First-principles data

HSE06+rVV10 on r²SCAN+rVV10 geometries predicts that single Re atom on suspended single-layer 1H-MoSe2 with one V_Se in the top face (remark: the same calculation in r2SCAN+rVV10 missed its lab check; the top is a crossing of two electronic states) has a saddle-point energy for passing through, measured from the free-atom limit of -1.06 eV and a saddle-point energy for permeation through the sheet, relative to an adatom on the pristine sheet of -0.05 eV. RPBE on r²SCAN+rVV10 geometries gives Cs adatom on free-standing 1L 1H-WSe2 with a V_W + 3V_Se defect complex of adjacent sites, cut from the upper face (remark: the same calculation in r2SCAN+rVV10 missed its lab check; the saddle is unconfirmed) a saddle-point energy for passing through, measured from the free-atom limit of 2.14 eV and a saddle-point energy for permeation through the sheet, relative to an adatom on the pristine sheet of 2.77 eV.